Simulation summary

CuBS2 (I-42d, tetragonal), Re-for-Cu substitution, substitution level 1/8 | DFT-r2SCAN | substitution energy E_sub: 4.2 eV
SrNiF6 (R-3m, rhombohedral), (11-20) slab, 10.7 Å thin film | r²SCAN-L | computed band gap Eg: 1.4 eV